Within vdW-DF2, Mg4Zn4TeSSe6 in Cm (remark: doubtful: it includes the strain energy of another functional's geometry) is found to have an alloy formation enthalpy from the R3m parent compounds Mg2Zn2SSe3 and Mg2Zn2TeSe3 of 0.172 meV atom⁻¹.